The reaction Si-O + H2 → Si-H + H-O of one molecule with one Si-O bond in amorphous SiOC (9 at.% C, no H, modeled as Si42C10O64) (single typical site: bond length 1.63 Å, Si under attack with 4 O neighbors, departing O with 2 Si neighbors and a bond angle of 134°) was studied in r²SCAN+rVV10 (remark: the glass is a bond-switching model), where its theoretical gamma-point energy gap of the simulation cell before exposure to the molecule equals 5.45 eV, its theoretical supercell band gap at Γ with the unreacted molecule nearby equals 5.49 eV, its theoretical HOMO–LUMO gap of the transition-state cell at Γ equals 5.07 eV and its theoretical product-state energy gap of the cell at the Gamma point equals 5.53 eV. Within r2SCAN meta-GGA, GaAs (F-43m) with Si on 6.25% of the As sites (1.4×10²¹ cm⁻³) (periodic array of neutral dopants, at the undoped r2SCAN lattice, site symmetry -43m) (remark: not checked against measurements) is found to have a mean nearest-neighbour distance of silicon of 2.387 angstrom, a Si offset from the regular lattice position of 0.00 angstrom and an average distance from the original host atom to its nearest neighbors before substitution of 2.454 angstrom.